Calculated properties

With r²SCAN, we obtain for Zr6C3O2N in C2/m, no. 12 an energy width ΔE of the hyperbolic window of 0.00 eV and a ⟨ε2^inter⟩ (800–2500 nm) of 35. With r²SCAN, we obtain for Au4GaSn2Sb in P2/m, no. 10 an energy width ΔE of the hyperbolic window of 0.00 eV and a ⟨ε2^inter⟩ (800–2500 nm) of 39.